First-principles data

* 4H-SiC (11-20), clean, surface Si atom (bonded to 3 C, and to N of the adsorbate; level with the adsorbate-free surface's top heavy atom) beside intact adsorbed pyridine, adsorbate coverage of 0.93 per nm²: r2SCAN+rVV10 shortest Si–C bond length 1.82 angstrom, longest Si-C bond distance 1.93 angstrom, substrate–adsorbate bond distance d(Si–N) 1.76 angstrom
* uncoated W2N(001) in the tetragonal β-Mo2N structure type, ordered monolayer of the amine C6H7N (R-NH2 → RNH2*, R = phenyl), coverage 3.64 molecules nm⁻², 2 per surface cell: BEEF-vdW on rev-vdW-DF2 geometries (remark: not checked against measurements; the uncoated surface has a lower, rebuilt form; a ring has leant over, and binds through its carbons) reaction energy per molecule relative to the uncoated surface and gas-phase molecules (negative = favorable) -1.15 eV
* I-covered Ge(100) at 9.4 I atoms/nm², starting from the clean p(2×2) buckled-dimer surface, reaction HI(g) → I(surface) + 1/2 H2(g), cell area 1.28 nm²: r2SCAN+rVV10 (remark: this method missed its lab check on metals; a rebuilt layer, which a real surface needn't reach) mean energy of reaction for building up this coverage from zero -1.11 eV
* amorphous In-Ga-Zn oxide (In:Ga:Zn = 3:1:1), O atom (neighbours Ga at 2.04 Å (which has 5 O), In at 2.14 Å (5 O), Zn at 2.18 Å (4 O), In at 2.29 Å (6 O); 2.96 Å from the defect) at an O vacancy (charge +2; the missing O was bonded to 4 In; nearest metals In at 2.2 Å, In at 2.6 Å, In at 2.7 Å, In at 3.1 Å and In at 3.6 Å): r2SCAN with a full core hole (remark: such values missed their lab check; a learned potential made the glass) O K-edge XAS onset shift vs. the same atom in the defect-free structure -0.12 eV, O K-edge absorption centroid shift relative to the same atom without the defect -0.33 eV
* low-cristobalite SiO2(101) (single-silanol coverage: 4.9 nm⁻²), band of the bend of OH bonded to Si (mixed with the Si-O stretch of OH bonded to Si; the 2nd highest in wavenumber of 3 such; one mode per cell) at the reacting site before the step Sn-O-H* + HfCl4 → Sn-O-HfCl3* + HCl (earlier: SnCl4 binds at O-H and loses Cl as HCl, then H2O replaces the grafted group's Cl with OH, releasing HCl (three times)), simulation cell of 1.6 nm²: r2SCAN+rVV10 (remark: not checked against measurements) IR intensity per cell with the field normal to the surface 16 km/mol
* alpha-Al2O3 [R-3c], Ag on Al's site, charge +1, spin 1/2, about C1 symmetry, nucleus: Al with 6 O at 1.82 to 1.99 Å, 2.85 Å from the atom with the most spin: r2SCAN on HSE06 geometries (remark: the isotropic part lacks core polarization) isotropic hyperfine parameter a for ²⁷Al -7.27 MHz, b(²⁷Al) = (A∥ − A_iso)/2 0.41 MHz
* polar o-HfO2 with 6.25% of the cations replaced by La and 1.56% of the O sites left vacant as compensation, epitaxial constraint: polar phase (001), biaxial strain -3%, orientation of lowest energy for this phase, 1 SQS, Hf30La2O63: HSE06 on r2SCAN+rVV10 geometries (remark: not checked against measurements) energy above the polar Pca2_1 film -67.9 meV per formula unit
* an N vacancy with added 2 H near the interface of Al2O3 on GaN(0001), 6.2 Å into the GaN from interface 2, the N face, (000-1), of GaN against Al2O3: r²SCAN (remark: one site in one model; one charge is only metastable; the same calculation in HSE06 missed its lab check) energy of the +2/+1 transition level relative to the valence-band edge of GaN -0.58 eV, energy of the +1/0 transition level relative to the valence-band edge of GaN 2.72 eV, energy of the +1/-1 transition level relative to the valence-band edge of GaN 2.59 eV, energy of the 0/-1 transition level relative to the valence-band edge of GaN 2.46 eV
* 1T-PtS2 monolayer, free-standing, with adjacent upper-face and lower-face S vacancies at minimum separation and one Sr atom, adsorption geometry, 46-atom sheet under periodic boundary conditions: r2SCAN+rVV10 HOMO energy referenced to vacuum at the atom-bearing face -4.92 eV, E_LUMO vs. vacuum level on the side with the atom -4.28 eV
* bare (010) surface of NiSi (space group Pnma, b < a and b < c), F atom (bonded to Ta, and to Ni of the surface) of intact adsorbed TaF5, adsorbate coverage of 0.89 per nm²: r2SCAN ΔSCF on r2SCAN+rVV10 geometries (remark: its lab check passed, but had no case like this; the thin slab distorts; the surface is metastable, as it has a lower form; partly dissociated, with a bond stretched by over 18%; at best metastable, as a reacted form is lower) F 1s BE (vs. EF, one-point calibration to experiment) 685.02 eV
* (2×2)-O_hcp/Ru(0001) at θ_O = 0.25, C atom (in C12H9Co2O6; bonded to O and Co, and to Ru of the surface) of reacted dicobalt hexacarbonyl tert-butylacetylene (split into C12H9Co2O6 (on O and Ru) and H (on Ru)), adsorbate coverage of 0.57 per nm²: r2SCAN ΔSCF on r2SCAN+rVV10 geometries (remark: its lab check passed, but had no case like this; other products may be lower) C 1s BE (vs. EF, one-point calibration to experiment) 285.55 eV
* transition state of the gas-phase ligand exchange PtH2(MeCp)(CH3) + AlH3 → PtH3(MeCp) + AlH2(CH3), spin multiplicity 1, reaction step 1/2: ωB97X-D3(BJ) Al-C bond distance (bond that forms during the reaction) 2.40 angstrom, Mayer bond order for the aluminum–carbon bond established in the course of the reaction 0.30